Compound	Case	Method	Remark	log10 rate constant (cm3 molecule-1 s-1, 100 °C, high-P limit)	log10 rate constant (cm3 molecule-1 s-1, 200 °C, high-P limit)	log10 rate constant (cm3 molecule-1 s-1, 300 °C, high-P limit)	log10 rate constant (cm3 molecule-1 s-1, 400 °C, high-P limit)
the gas-phase protolysis SiCl4 + H2O2 → SiCl3OOH + HCl	-	transition-state theory with Eckart tunneling on ωB97M-V//ωB97X-D3(BJ)	this method missed its lab check on rates	-28.0	-25.0	-23.0	-21.6
gas-phase protolysis IrCp(CO)2 + HI → IrI(CO)2 + CpH	-	transition-state theory with Eckart tunneling on ωB97M-V//ωB97X-D3(BJ)	this method missed its lab check on rates	-29.9	-26.5	-24.3	-22.7
gas-phase formation of Sn(HCOO)Cl and HCl from SnCl₂ and HCOOH by protonolysis	-	transition-state theory with Eckart tunneling on ωB97M-V//ωB97X-D3(BJ)	this method missed its lab check on rates	-14.8	-14.7	-14.6	-14.5
gas-phase silylation Ru(C2H5)Cp(CO)2 + SiH4 → Ru(C2H5)(SiH3)(CO)2 + CpH	-	transition-state theory with Eckart tunneling on PBE0-D3(BJ)//ωB97X-D3(BJ)	not checked against measurements	-37.0	-32.1	-28.8	-26.5
gas-phase abstraction Ir(MeCp)(cod) + CH3 → Ir(cyclo[C(CH2)CHCHCHCH])(cod) + CH4	cod: 1,5-cyclooctadiene	transition-state theory with Eckart tunneling on ωB97M-V//ωB97X-D3(BJ)	not checked against measurements	-19.1	-18.2	-17.5	-16.9
gas-phase reaction CH3C(O)OH + cyclo[CH2SiH2CH2SiH2] → CH3SiH2CH2SiH2OC(CH3)O	second reactant: a molecular model of a carbosilane ring of two Si; surface modeled: a low-k organosilicate	transition-state theory with Eckart tunneling on ωB97M-V//ωB97X-D3(BJ)	not checked against measurements	-28.9	-26.1	-24.2	-22.8
SiH₃N(CH₃)₂ + CH₃ → SiH₂N(CH₃)₂ + CH₄ (abstraction, gas phase)	-	transition-state theory with Eckart tunneling on PBE0-D3(BJ)//ωB97X-D3(BJ)	-	-14.4	-14.0	-13.7	-13.5
gas-phase formation of SiCl₃OCHO and HCl from SiCl₄ and HCOOH by protonolysis	-	transition-state theory with Eckart tunneling on CCSD(T)//ωB97X-D3(BJ)	the same calculation in ωB97M-V missed its lab check on rates	-26.8	-24.2	-22.5	-21.3
gas-phase insertion TiCpCl3 + SiCl2 → Ti(SiCl3)CpCl2	-	transition-state theory with Eckart tunneling on r2SCAN-D4//ωB97X-D3(BJ)	the same calculation in ωB97M-V missed its lab check on rates; overstated, as the saddle lies below the reactants; may be far slower at low pressure	-14.1	-14.6	-14.8	-15.0
gas-phase reaction Si(OCH3)3(CH2CH2CH3) + SiH(OSiH3)3 → SiH(OCH3)2(CH2CH2CH3) + Si(OCH3)(OSiH3)3	second reactant: a molecular model of a hydride; surface modeled: silica	transition-state theory with Eckart tunneling on r2SCAN-D4//ωB97X-D3(BJ)	not checked against measurements	-28.0	-25.7	-24.2	-23.1
gas-phase abstraction Ru(chd)(CO)3 + CH3 → Ru(cyclo[CH2CHCHCHCHCH])(CO)3 + CH4	chd: 1,3-cyclohexadiene	transition-state theory with Eckart tunneling on r2SCAN-D4//ωB97X-D3(BJ)	not checked against measurements	-14.8	-14.4	-14.2	-13.9
exchange reaction SiBr₄(g) + AlH(CH₃)₂(g) → SiHBr₃(g) + Al(CH₃)₂Br(g)	-	transition-state theory with Eckart tunneling on ωB97M-V//ωB97X-D3(BJ)	not checked against measurements; overstated, as the saddle lies below the reactants	-14.9	-14.9	-14.9	-14.9
addition reaction MoO₂I₂ + CH₃OH → MoO(CH₃O)(OH)I₂ in the gas phase	-	transition-state theory with Eckart tunneling on CCSD(T)//ωB97X-D3(BJ)	not checked against measurements; may be far slower at low pressure; its basis overbinds saddles with such heavy atoms, so the barrier is probably too low	-24.6	-22.6	-21.2	-20.2
the gas-phase reaction Mo(MeCp)(CO)(NO) + Si(NH2)4 → MoH(NHSi(NH2)3)(MeCp)(CO)(NO)	second reactant: a molecular model of an amino group; surface modeled: silicon nitride	transition-state theory with Eckart tunneling on PBE0-D3(BJ)//ωB97X-D3(BJ)	not checked against measurements; the pair may be trapped as a complex	-12.9	-13.4	-13.7	-13.9
gas-phase reaction Ti(N(CH3)2)4 + Si(NH2)4 → Ti(NHSi(NH2)3)(N(CH3)2)3 + HN(CH3)2	second reactant: a molecular model of an amino group; surface modeled: silicon nitride	transition-state theory with Eckart tunneling on ωB97M-V//ωB97X-D3(BJ)	not checked against measurements; another of the model's groups binds in the highest saddle, which may lie too low	-22.3	-21.2	-20.4	-19.8
exchange reaction SiH(CH₃)₃(g) + AlCl₃(g) → SiHCl(CH₃)₂(g) + Al(CH₃)Cl₂(g)	-	transition-state theory with Eckart tunneling on ωB97M-V//ωB97X-D3(BJ)	not checked against measurements	-29.5	-26.4	-24.3	-22.9
gas-phase reaction WF6 + Si(OH)(NH2)3 → W(OSi(NH2)3)F5 + HF	second reactant: a molecular model of a silanol on nitride; surface modeled: silicon nitride	transition-state theory with Eckart tunneling on PBE0-D3(BJ)//ωB97X-D3(BJ)	not checked against measurements	-21.1	-19.9	-19.1	-18.5
gas-phase silylation reaction Rh(CH₂CHCH₂)₃ + SiH₄ → Rh(CH₂CHCH₂)₂(SiH₃) + CH₃CHCH₂	-	transition-state theory with Eckart tunneling on ωB97M-V//ωB97X-D3(BJ)	not checked against measurements; part of the path wasn't followed, so the barrier may be higher	-21.5	-19.8	-18.7	-17.8
the gas-phase protolysis WOCl4 + HI → WOCl3I + HCl	-	transition-state theory with Eckart tunneling on PW6B95-D3(BJ)//ωB97X-D3(BJ)	the same calculation in ωB97M-V missed its lab check on rates	-19.8	-18.4	-17.5	-16.8
the gas-phase ligand exchange WF6 + Al(CH3)2Cl → WClF5 + Al(CH3)2F	-	transition-state theory with Eckart tunneling on ωB97M-V//ωB97X-D3(BJ) (ωB97X-V for some structures)	not checked against measurements	-18.9	-18.0	-17.3	-16.9
the gas-phase reaction HfCl4 + Si(NH2)(OSiH3)3 → Hf(NH2)Cl3 + SiCl(OSiH3)3	second reactant: a molecular model of an amino group on oxide; surface modeled: silicon oxynitride	transition-state theory with Eckart tunneling on r2SCAN-D4//ωB97X-D3(BJ)	not checked against measurements; the pair has a much lower bound form, so the molecule may stay on the site instead; another of the model's groups binds in the highest saddle, which may lie too low; overstated, as the saddle lies below the reactants	-20.0	-19.5	-19.2	-18.9
the gas-phase reaction HfCpCl3 + Si(OSiH3)3 → HfCpCl2 + SiCl(OSiH3)3	second reactant: a molecular model of an E′ centre, which is a threefold Si with an unpaired electron; surface modeled: silica	transition-state theory with Eckart tunneling on r2SCAN-D4//ωB97X-D3(BJ)	not checked against measurements; overstated, as the saddle lies below the reactants; strong spin-orbit coupling is left out	-19.1	-18.7	-18.5	-18.2
the gas-phase protolysis Ru(EtCp)2 + N2H4 → Ru(NH2NH)(EtCp) + EtCpH	EtCpH: 1-ethylcyclopentadiene	transition-state theory with Eckart tunneling on r2SCAN-D4//ωB97X-D3(BJ)	the same calculation in ωB97M-V missed its lab check on rates; part of the path wasn't followed, so the barrier may be higher	-37.9	-32.9	-29.7	-27.5
the gas-phase abstraction Ru(dmbd)(CO)3 + CH3 → Ru(CH3C(CH2)C(CH2)CH2)(CO)3 + CH4	dmbd: 2,3-dimethylbutadiene	transition-state theory with Eckart tunneling on PBE0-D3(BJ)//ωB97X-D3(BJ)	not checked against measurements	-16.9	-16.2	-15.8	-15.4
gas-phase silylation reaction MoOCl₄ + Si₂Cl₆ → MoO(SiCl₃)Cl₃ + SiCl₄	-	transition-state theory with Eckart tunneling on PBE0-D3(BJ)//ωB97X-D3(BJ)	not checked against measurements	-41.4	-36.0	-32.4	-29.9
gas-phase ligand exchange MoO2Cl2 + Al(N(CH3)2)3 → MoO2(N(CH3)2)Cl + Al(N(CH3)2)2Cl	-	transition-state theory with Eckart tunneling on PBE0-D3(BJ)//ωB97X-D3(BJ)	not checked against measurements; overstated, as the saddle lies below the reactants; the pair may be trapped as a complex	-9.8	-10.9	-11.8	-12.5
gas-phase reaction H2O + Si(NH2)4 → NH3 + Si(OH)(NH2)3	second reactant: a molecular model of an amino group; surface modeled: silicon nitride	transition-state theory with Eckart tunneling on PW6B95-D3(BJ)//ωB97X-D3(BJ)	not checked against measurements	-23.8	-21.6	-20.1	-19.1
the gas-phase addition WOF4 + N2H4 → W(NH2NH)(OH)F4	-	transition-state theory with Eckart tunneling on PW6B95-D3(BJ)//ωB97X-D3(BJ)	not checked against measurements; may be far slower at low pressure	-19.8	-18.9	-18.3	-17.7
gas-phase abstraction CuCl + H → Cu + HCl	-	transition-state theory with Eckart tunneling on CCSD(T)//ωB97X-D3(BJ)	not checked against measurements; in ωB97M-V at 300 °C it's limited by collisions, so only an upper bound; a large T1 diagnostic; overstated, as the saddle lies below the reactants; its basis overbinds saddles with such heavy atoms, so the barrier is probably too low	-8.7	-8.6	-8.6	-8.6
gas-phase formation of Al(HCOO)(CH₃)₂ and H₂ from AlH(CH₃)₂ and HCOOH by protonolysis	-	transition-state theory with Eckart tunneling on r2SCAN-D4//ωB97X-D3(BJ)	the same calculation in ωB97M-V missed its lab check on rates; in ωB97M-V at 300 °C it's limited by collisions, so only an upper bound; part of the path wasn't followed, so the barrier may be higher; overstated, as the saddle lies below the reactants	-9.4	-9.3	-9.3	-9.2
gas-phase conversion of RuOF₄ to RuO(N(CH₃)₂)F₃ by SiH₃N(CH₃)₂ with SiH₃F as the byproduct	-	transition-state theory with Eckart tunneling on PBE0-D3(BJ)//ωB97X-D3(BJ)	not checked against measurements; in ωB97M-V at 300 °C it's limited by collisions, so only an upper bound; overstated, as the saddle lies below the reactants	-9.5	-9.5	-9.5	-9.7
gas-phase ligand exchange Rh(acac)(cod) + Zn(C2H5)2 → Rh(C2H5)(cod) + Zn(C2H5)(acac)	acac: acetylacetonate, cod: 1,5-cyclooctadiene	transition-state theory with Eckart tunneling on PBE0-D3(BJ)//ωB97X-D3(BJ)	not checked against measurements; part of the path wasn't followed, so the barrier may be higher	-19.1	-18.5	-18.2	-17.9